[PBE] CoTe in P63/mmc: DOS at the Fermi level = 0.854 states/eV per atom
[PBE] BaSrZrTiO₆ in Pmm2, +1.5% [001] uniaxial strain: unit-cell edge length a = 5.737 Å, unit-cell parameter b = 5.744 Å, c-axis length = 4.273 Å, crystallographic density Dx = 5.426 g/cm^3, mean distance to the closest neighbouring atom = 2.122 Å, shortest bond length from Ba to its first coordination sphere = 2.852 Å